DFT (r2SCAN) gives a (1 1 0) slab of Ba₂FeN₂Ni₂ (space group Cmce, no. 64) (terminated by a half-occupied layer of Fe, with N beneath) a surface relaxation Δz of the outer Fe atoms (relative to the slab center, outward positive) of -0.27 Å.